Within r2SCAN, Hg4AgCuAl2 (R-3m, no. 166) is found to have a density of states within about 0.2 eV of the Fermi energy of 0.281 states/eV per atom. Within HISS, SiAl2C (R-3m, no. 166) is found to have a calculated bandgap of 0.0 eV. Within HSE06, beta-MoGe2 (I4/mmm, no. 139) (-1.2% biaxial strain in the (100) plane) is found to have a density of states within about 0.2 eV of the Fermi energy of 0.056 states/eV per atom. Within PBEsol, Rb2SeBr6 (Fm-3m, no. 225) (on the lattice of Rb2SeCl6) is found to have an isotropic shear modulus μ (Hill approximation) of 15.11 GPa, a Hill Young's modulus E_H of 39.75 GPa, a C11 of 48.70 GPa, a C12 of 29.53 GPa and a C44 of 20.50 GPa. RhNi2Cu2Al5 (P4mm, no. 99) (+0.5% biaxial strain in the (001) plane) was studied in PBEsol (remark: doubtful), where its E_strain equals 0.308 meV/atom. Within PBEsol, FeGaSn (Pmmm, no. 47) (remark: not the ground state; doubtful) is found to have an E_form of 0.0 eV atom⁻¹. IrRu7 (Fm-3m) was studied in vdW-DF (remark: doubtful: it includes the strain energy of another functional's geometry), where its E_form equals 0.1 eV atom⁻¹. Within MACE-MPA-0 (machine-learned potential), Na2SnCl6 (Fm-3m) is found to have a volume per atom of 28 A^3/atom.